Computed values

When CuCrTeO6 [Pc] is calculated with r²SCAN+U, the formation energy from the elements is -1.35 eV/atom. When In$_{2}$Se$_{2}$S [#109] is calculated with r²SCAN+rVV10, the formation energy from the elements is -0.62 eV/atom. When Li$_{2}$Mn$_{3}$Si$_{3}$O$_{10}$ [#15] is calculated with r²SCAN+U, the formation energy from the elements is -2.66 eV/atom. When ordered ScSe$_{0.2}$S$_{0.8}$ [#166] is calculated with DFT (PBEsol), the formation energy from the elements is -1.95 eV/atom. When BaErAgS3 [C2/m] is calculated with DFT (r2SCAN), the formation energy from the elements is -1.89 eV/atom. When Tl$_{2}$Pb$_{2}$Se$_{3}$ [#12] is calculated with r²SCAN+rVV10, the formation energy from the elements is -0.53 eV/atom. When HfMn$_{3}$ [#156] is calculated with DFT (PBEsol), the formation energy from the elements is -0.14 eV/atom. We ran r²SCAN+rVV10 on Mg2SnGeN4 [Pc] and found that its formation energy from the elements is -0.67 eV/atom.